HSE06 gives Ac4Ni4Hf3Sn4F8 [P3m1, #156] a volume of 18.6 Å³ per atom.
r²SCAN gives Sc4Mg3Ag3 [P4/mmm, #123] a volume of 21.2 Å³ per atom.